formula; case; method; remark; result
wurtzite AlN; complex of Hf replacing Al and an Al monovacancy, charge +1, spin 3/2, about Cs symmetry, nucleus: Al with 4 N at 1.85 to 1.89 Å, 3.82 Å from the atom with the most spin, mean of 2 alike; hybrid DFT (HSE06); the ground state is unsure; "aluminum-27 nuclear quadrupole coupling eQV_zz/h -5.93 MHz; η_EFG 0.34; integrated spin magnetization in the atom's Voronoi volume 0.000 electrons; s-projected spin magnetization within the atom's PAW sphere -0.003 electrons; net p-electron spin within the atom's projector augmented-wave sphere -0.004 electrons; d-orbital spin population in the atom's PAW sphere 0.004 electrons"
sapphire (Al2O3); complex of Si replacing Al and Zr replacing Al, charge +1, spin 1/2, about C1 symmetry, nucleus: Al with 6 O at 1.84 to 1.98 Å, 3.66 Å from the atom with the most spin; r2SCAN on HSE06 geometries; "this charge is never the stable one; the sign means little, as η is near 1"; aluminum-27 nuclear quadrupole coupling eQV_zz/h -2.49 MHz